DFT results

Crystal & Space group & Functional & Mean distance from the P site to its 7 nearest neighbours [Å] \\
\hline
Ba$_{4}$Tl$_{3}$InP$_{4}$ & Cm, no. 8 & r²SCAN & 3.117 \\